Simulation summary

Task: estimate the r2SCAN result for Cu2In2Sn (space group I4/mmm).
Answer: ρ_calc 8.12 g/cc, decomposition energy (negative if stable) 218 meV/atom, cohesive energy 3.00 eV atom⁻¹ and density of states at the Fermi level 0.31 per eV per atom

Task: estimate the r2SCAN result for Si37C35 (space group P3m1).
Answer: magnetization M 0.00 μ_B/atom

Task: estimate the LDA result for LaPd3S4(211) surface (space group Pm-3n).
Answer: electron work function 5.02 eV

Q: What does r2SCAN give for YVO3(010) surface (space group Pnma)?
A: The specific surface energy is 1.50 J/m2.

Task: estimate the HSE06 result for ZnGaAlO4 (space group Imma).
Answer: calculated band gap Eg 5.09 eV

Q: What does r2SCAN give for Lu4ScN5 (space group I4/m)?
A: The magnetization M is 0.00 μ_B/atom.

Task: estimate the RPBE result for SrHg2In(110) surface (space group Fm-3m) (remark: relaxed again to a volume 14% larger than its try's).
Answer: adsorption energy of CO calculated with the RPBE functional -0.28 eV

Task: estimate the r2SCAN result for BaNbReO7 (space group R-3).
Answer: volume 15.6 Å³/atom

Q: What does r2SCAN give for SrCa2SiO5 (space group P21/c)?
A: The ΔHf is -3.26 eV atom⁻¹.

Q: What does r2SCAN give for CaCd(AsO4)(OH) (space group Pnnm)?
A: The ρ_calc is 3.79 g/cc, the decomposition energy (negative if stable) is 32 meV/atom and the cohesive energy is 4.36 eV atom⁻¹.

Task: estimate the r2SCAN result for Nb24As17S10(001) surface (space group Cm).
Answer: specific surface energy 0.21 J/m2

Task: estimate the r2SCAN result for LiMgZnBeScSe5 (space group Pc).
Answer: magnetization M 0.00 μ_B/atom